Al2Au2S2TeSe in P1 by B3PW91 => calculated smallest direct gap 3.136 eV
Ti2VMoC4 in R3m by GGA-PBEsol => volume 10 Å³/atom
AlIn2N3 in P3m1, ε_[0001] = -1.5%, uniaxial by HSE06 => calculated smallest direct gap 1.452 eV
ordered Zr0.25Ti0.75Se2 in R-3m by rVV10 => formation energy -1.1 eV/atom
GdScO3 in Pnma, -3% uniaxial strain along [001] by PBEsol+SOC => net magnetic moment 1.4 μB/atom
Ag3Cu2La in P6/mmm by GGA-PBEsol => volume 18 Å³/atom
platinum diarsenide in C2/c by TASK (remark: doubtful) => hole mass (harmonic mean over directions) 1.040 m_e
tetragonal calcium tungstate, [110]–[001] shear strain: +2.25% by HISS => calculated band gap 6.7 eV